First-principles data

Ce(C₇H₄O₃)(H₂O)₆⁺ (aq), square antiprismatic, doublet, ligand bound by 1 carboxyl O and 1 phenolic O; ligand, in any protonation state: salicylate | ωB97M-V/SMD//B3LYP-D4 with no outer waters | Wiberg bond order from Ce to the ligand's phenolic O 0.63 | Ce–O(carboxyl) Wiberg bond index 0.51 | lowest Ce–OH2 Wiberg bond index 0.25 | max. WBI(Ce–OH2) 0.29